Ga₄AlNPAs₃ in Cm, monoclinic by DFT-r2SCAN → mean shortest distance from Ga to any other atom 2.115 Å, mean shortest distance from Al to any other atom 2.343 Å
BiGaRbH in P3m1, trigonal by DFT-r2SCAN (remark: doubtful) → mean shortest distance from Ga to any other atom 1.633 Å
Mg2AlGaAs2O2 in Pc by DFT-r2SCAN → mean shortest distance from Ga to any other atom 1.979 Å, mean shortest distance from Al to any other atom 1.822 Å
Zn2AlGaP2O2 in Pc by DFT-r2SCAN → mean shortest distance from Ga to any other atom 1.940 Å, mean shortest distance from Al to any other atom 1.802 Å